DFT results

At the r2SCAN molecular dynamics level, the recoil ejection of H from the surface of hydroxylated monoclinic HfO2 (001) surface with a bridging-OH density of 7.6 nm⁻² (outermost H coordinated to 1 O of the surface, kicked straight out along the normal, lateral cell area 1.06 nm², 0 K) (remark: not checked against measurements; a weaker kick sends it skimming sideways, and might free it in the end; from the kinematics of one elastic head-on hit from behind, so not a sputtering threshold) shows a minimum He ion energy needed to transfer the threshold recoil energy of 9.83 eV, a minimum Ne ion energy needed to transfer the threshold recoil energy of 34.9 eV, a minimum Ar ion energy needed to transfer the threshold recoil energy of 65.8 eV, a minimum Kr ion energy needed to transfer the threshold recoil energy of 134 eV, a minimum Xe ion energy needed to transfer the threshold recoil energy of 209 eV and a knock-on threshold (incident electron energy) of 2.90 keV.